Calculated properties

r2SCAN+rVV10 gives MgTlBi (P4/nmm, tetragonal) a shear modulus of 7 GPa and a Young's modulus of 20 GPa.
r2SCAN+rVV10 predicts that MoTeO2F6 (Cm, monoclinic) has a shear modulus of 11 GPa and a Young's modulus of 29 GPa.
r2SCAN+rVV10 gives RbCu2I2Br (Imm2, orthorhombic) a shear modulus of 8 GPa and a Young's modulus of 23 GPa.
r2SCAN+rVV10 predicts that Dy6H8S5 (R-3m, rhombohedral) has a shear modulus of 76 GPa and a Young's modulus of 182 GPa.
r2SCAN+rVV10 gives SiNOF5 (P1, triclinic) a shear modulus of 9 GPa and a Young's modulus of 23 GPa.
r2SCAN+D4 gives Li2LuCu2Te4 (C2/m, monoclinic) a shear modulus of 17 GPa and a Young's modulus of 43 GPa.
r2SCAN+rVV10 predicts that Hg2GeTe4 (I-42m, tetragonal) has a shear modulus of 12 GPa and a Young's modulus of 32 GPa.
r2SCAN+rVV10 gives LiInTe2 (Pmc2_1, orthorhombic) a shear modulus of 11 GPa and a Young's modulus of 30 GPa.
DFT-r2SCAN gives PdSn2O6 (P4_2/mnm, tetragonal) a shear modulus of 94 GPa.
r2SCAN+rVV10 gives Cs8Cd9Te15 (Cm, monoclinic) a shear modulus of 8 GPa and a Young's modulus of 20 GPa.
DFT-r2SCAN gives Ru7IrO16 (Immm, orthorhombic) a shear modulus of 108 GPa and a Young's modulus of 286 GPa.
DFT-r2SCAN gives Zn2GeSiN4 (P2_1, monoclinic) a shear modulus of 114 GPa and a Young's modulus of 288 GPa.
DFT (LDA) predicts that TiMo4N3 (I4/mmm) has a shear modulus of 143 GPa and a Young's modulus of 376 GPa.
DFT-r2SCAN predicts that TaWN2 (P-6m2, hexagonal) has a shear modulus of 209 GPa and a Young's modulus of 529 GPa.
r2SCAN+rVV10 predicts that Ra4Ba4PtHf7O24 (P-43m, cubic) has a shear modulus of 111 GPa and a Young's modulus of 274 GPa.
DFT-r2SCAN predicts that Mn3Bi2Sb (P63/mmc) has a shear modulus of 28 GPa and a Young's modulus of 70 GPa.
DFT-r2SCAN predicts that Mg3Zr12N16 (Im-3m, cubic) has a shear modulus of 170 GPa and a Young's modulus of 414 GPa.
DFT-r2SCAN predicts that Ag2InGaTe2Se2 (P1, triclinic) has a shear modulus of 16 GPa and a Young's modulus of 43 GPa.
DFT-r2SCAN predicts that Heusler LiAg2Sn has a shear modulus of 20 GPa and a Young's modulus of 55 GPa.
DFT-r2SCAN predicts that Nb8CuCd (P4mm, tetragonal) has a shear modulus of 32 GPa and a Young's modulus of 91 GPa.
r2SCAN+U predicts that NiFeF4 (Cmmm, orthorhombic) has a shear modulus of 36 GPa and a Young's modulus of 99 GPa.
DFT-r2SCAN predicts that Hf2Se (P6_3/mmc, hexagonal) has a shear modulus of 74 GPa and a Young's modulus of 185 GPa.
DFT-r2SCAN predicts that Ru2Ir2BeSi2 (Pnma, orthorhombic) has a shear modulus of 123 GPa and a Young's modulus of 321 GPa.
DFT-r2SCAN predicts that RhZnIn2 (P4_2/mnm, tetragonal) has a shear modulus of 44 GPa and a Young's modulus of 115 GPa.
DFT-r2SCAN gives TiW4 (R-3m, rhombohedral) a shear modulus of 113 GPa and a Young's modulus of 299 GPa.
DFT-r2SCAN gives CsSi8H (P2_1/m, monoclinic) a shear modulus of 37 GPa and a Young's modulus of 90 GPa.
r2SCAN+rVV10 predicts that Sn2S3 (R-3m, rhombohedral) has a shear modulus of 20 GPa and a Young's modulus of 50 GPa.
r2SCAN+rVV10 gives Nb2Co2InSb (P-4m2) a shear modulus of 84 GPa and a Young's modulus of 217 GPa.
DFT-r2SCAN predicts that ScB12 (I-42m, tetragonal) has a shear modulus of 182 GPa and a Young's modulus of 430 GPa.
DFT-r2SCAN predicts that NiCu2Zn (I4/mmm, tetragonal) has a shear modulus of 56 GPa and a Young's modulus of 150 GPa.
DFT-r2SCAN gives PaFeC2 (P4/nmm) a shear modulus of 113 GPa and a Young's modulus of 290 GPa.
DFT-r2SCAN predicts that Ti5C4H (I4/m, tetragonal) has a shear modulus of 161 GPa and a Young's modulus of 388 GPa.